DFT results

## Ba₃Sr₂CaF₆ (space group C2/m)
AM05 results
remark: doubtful: it includes the strain energy of another functional's geometry
mixing energy relative to BaCaF₂ and BaSrF₂ in the R3̄m structure: 2.151 meV per atom